DFT results

With r2SCAN, we obtain for Ca3MgC6 (space group Pm) a mean Mg–neighbor distance (5 nearest neighbors) of 2.412 Å and a mean Ca–neighbor distance (5 nearest neighbors) of 2.552 Å.

Calculations on Sr2CaMgZn2N4 (space group #38) with HSE06 yield a mean Mg–neighbor distance (5 nearest neighbors) of 2.534 Å.